Simulation summary

ZrTi7N8 in Fm-3m by r²SCAN -> highest phonon energy 82 meV
Ga3Ir2Ti3 in P-62m by PBEsol+SOC -> highest phonon energy 42 meV
Zn2Rh3Hf in P-3m1 by r²SCAN -> highest phonon energy 28 meV
Cu3Sc3GeSi2 in P-62m by r²SCAN -> highest phonon energy 48 meV
B2 IrAl in Pm-3m by r²SCAN -> highest phonon energy 54 meV
Pd5ScAs in P4/mmm by r²SCAN -> highest phonon energy 32 meV
Tm2NiSn6 in Cmmm by r²SCAN -> highest phonon energy 25 meV
cubic Laves phase Cu2Mg by r²SCAN -> highest phonon energy 38 meV
C14 Laves phase Re2Sc by r²SCAN -> highest phonon energy 32 meV
SO3 (sulfur(VI) oxide) in P2_1/c, electron carriers by PBEsol on HSE06 bands (remark: The power factor isn't converged with the carriers' mesh of wavevectors) -> highest phonon energy 188 meV
B2 ZnAu in Pm-3m by r²SCAN -> highest phonon energy 21 meV
HgSb2 in P-3m1 by r²SCAN -> highest phonon energy 21 meV
Cu2Sb in P4/nmm by r²SCAN -> highest phonon energy 26 meV
Ru3TbB2 in P6/mmm by r²SCAN -> highest phonon energy 87 meV
YbIrIn5 in P4/mmm by PBEsol+SOC -> highest phonon energy 23 meV
In2Zr in I4_1/amd by r²SCAN -> highest phonon energy 25 meV